amorphous SiO2 with 4.1 OH/nm², (benzene)(1,3-cyclohexadiene)ruthenium adsorbed on a full inhibitor layer of (dimethylamino)trimethylsilane (bound by SiMe3(NMe2) + H* → SiC3H9* + C2H7N; 2.8 per nm²), 1.45 nm² cell; transition-state theory on HSE06-D3(BJ)//r2SCAN+rVV10 (remark: not checked against measurements; one patch of a glass that a learned potential made; the slab has a lower form; with estimated vibrations); activation energy for molecular desorption from the Arrhenius equation at 250 °C: 0.57 eV; log10 of the rate coefficient for molecular desorption in s⁻¹ at 150 °C: 11.1; log10 of the rate coefficient for molecular desorption in s⁻¹ at 250 °C: 12.5